## Si2Cl6(ads) on TiSi2(021) (C49 structure, Si termination, a < c < b)
rev-vdW-DF2 results
remark: this method missed its lab check on binding energies
harmonic ΔG_ads at 200 °C, 10 Pa: 0.84 eV
harmonic ΔG_ads at 300 °C, 10 Pa: 1.10 eV
harmonic ΔG_ads at 400 °C, 10 Pa: 1.35 eV

## dissociative electron ionisation of an isolated AlCl(AsH3) molecule giving neutral Al(AsH3), Cl⁺ and 2 outgoing electrons
B2GP-PLYP-D3(BJ)//ωB97X-D3(BJ) results
remark: not checked against measurements
E_th (thermochemical, 0 K): 17.91 eV

## MoBr adsorbed on the Mo/N-terminated (001) surface of β-Mo2N
rev-vdW-DF2 results
shortest Mo_ads–Mo_surf distance: 2.56 angstrom
Mo–Br bond distance in the adsorbate: 2.42 angstrom

## bare Rh(111), ordered monolayer of the thiol C4H10S (R-SH → RS* + ½ H2, R = butyl), 4.02 molecules per nm², 1 per cell
rev-vdW-DF2 results
number of gauche defects in the tails: 0 per cell
mean number of surface anchoring bonds: 3 per molecule
mean molecule–substrate sulfur–rhodium bond distance: 2.49 angstrom

## surface reaction cyclo[C(CH2CH3)CH2CH2CH2CH2](ads) → cyclo[C(CH2CH3)CH2CH2CH2CH](ads) + H(ads) on Mo(110)
optB88-vdW//rev-vdW-DF2 results
remark: not checked against measurements
reaction energy with each species adsorbed separately: -0.79 eV

## ferroelectric Pca21-phase ZrO2 with uncompensated V_O (1.56% of O sites), epitaxial (111) film, -2% in-plane biaxial strain, Zr32O63 supercell, single domain, 1 = long axis, 3 = direction of P with fluorite as reference
r²SCAN results
remark: not checked against measurements
effective piezoelectric coefficient d33,f of a clamped film along the film normal: -3.62 pm/V

## an isolated pair of neutral Ti and I atoms, lowest electronic state found, head-on collision, by centre-of-mass energy
scalar-relativistic r2SCAN results
remark: not checked against measurements; r2SCAN's free Ti atom has a configuration that isn't the lowest in CCSD(T)
distance of closest approach r_0 at E = 1 eV: 1.957 angstrom
distance of closest approach r_0 at E = 3 eV: 1.875 angstrom
distance of closest approach r_0 at E = 10 eV: 1.695 angstrom
distance of closest approach r_0 at E = 30 eV: 1.452 angstrom
distance of closest approach r_0 at E = 100 eV: 1.145 angstrom

## gas-phase DEA reaction GaH(AsH3) + e⁻ → Ga(AsH3)⁻ + H
ωB97M-V//ωB97X-D3(BJ) results
remark: not checked against measurements
E_th (thermochemical, 0 K): 2.55 eV

## bare Si0.5Ge0.5(100), with buckled dimers (p(2×2)), C atom (in C4H12NSi; bonded to 3 H and Si; one of 2 alike) of reacted SiMe2(NMe2)2 (split into C4H12NSi (on Ge and Si) and C2H6N (on Si)), coverage 0.82 per nm²
HSE06 ΔSCF on r2SCAN+rVV10 geometries results
remark: its lab check passed, but had no case like this; one random arrangement of the alloy; other products may be lower
C 1s XPS peak position on a binding-energy scale zeroed at the adsorbate-free surface's vacuum level and calibrated with one measured line: 289.71 eV

## reaction RuI2(g) → RuI(g) + I(g)
PBE0-D3(BJ)//ωB97X-D3(BJ) results
remark: not checked against measurements; includes a large, rough spin-orbit shift
bond dissociation energy D_0: 2.84 eV

## beta-gallia [C2/m], complex of a germanium substitutional on gallium and a missing gallium atom (GeGa–VGa), charge -1, spin 1/2, on the Ga site with 4 O at a mean 1.84 Å and the Ga site with 4 O at a mean 1.84 Å, about Cs symmetry, nucleus: Ga with 6 O at 1.91 to 2.05 Å, 2.05 Å from the atom with the most spin, mean of 2 alike
PBEsol on HSE06 geometries results
remark: this charge is never the stable one; the isotropic part lacks core polarization
isotropic hf interaction constant a of ⁶⁹Ga: -72.6 MHz
dipolar hyperfine coupling T(⁶⁹Ga) (A∥ = A_iso + 2T): 0.80 MHz

## anatase titania, complex of a carbon substitutional on oxygen and a missing oxygen atom (CO–VO), lowest-energy state along the hop path
r²SCAN results
remark: a rival form or path lies close; not checked against measurements
lowest principal value of the force dipole tensor at defect charge q = 0 (positive when it dilates the crystal): 5.7 eV
intermediate eigenvalue of the elastic dipole tensor in charge state 0 (positive for lattice expansion): 9.5 eV
elastic dipole tensor, max. principal value (q = 0, > 0 for expansion): 11.5 eV

## gaseous Si(NMe2)(OMe)2, name: (dimethylamido)dimethoxosilicon
PBE0-D3(BJ)//ωB97X-D3(BJ) results
remark: not checked against measurements
IP_vert: 7.16 eV
adiabatic ionisation energy: 5.71 eV
vertical electron affinity (VEA): 0.29 eV
electron affinity (adiabatic): 1.16 eV
VDE of the anion: 1.97 eV

## wurtzite AlN doped with 16.7% La on the cation sites, (0001) film, +2% biaxial strain, one Al40La8N48 SQS, lowest-barrier unconstrained switching path found, 48 f.u.
HSE06 on r2SCAN+rVV10 geometries results
calculated E_g (at the transition state): 3.40 eV

## cubic diamond (carbon), substitutional cerium impurity (CeC), q = +2, defect density 1×10²⁰ cm⁻³, RTA at 300 K, without phonon-carrier scattering
PBEsol (partly with r2SCAN force constants) + T-matrix and Boltzmann transport results
remark: the same calculation in r2SCAN missed its lab check on dopants that give free carriers; from a small supercell, whose images affect the defect strongly
frequency below which phonons carry 50% of the heat: 12 THz
phonon mean free path at 50% cumulative thermal conductivity: 110 nm

## low-density a-InGaZnO4 model with ρ = 4.75 g·cm⁻³, O atom (bonded to 2 In, 1 Ga and 1 Zn; 2.77 Å from the defect) at an O vacancy holding two H (charge +2; as one H on metal and a hydroxyl; the missing O was bonded to 1 In and 3 Zn; nearest metals Zn at 1.9 Å, In at 1.9 Å, Zn at 2.0 Å, Zn at 3.1 Å and Zn at 3.2 Å)
LAK on r2SCAN geometries results
remark: such values missed their lab check; a learned potential made the glass
NQCC C_Q for ¹⁷O: 3.29 MHz